Calculations on a two-dimensional structure of Ga6Te2SeS3 with MACE-MPA-0 (machine-learned potential) yield an energy of mixing from Ga3TeSe2 and Ga3TeS2 as such sheets of 2.413 meV/atom.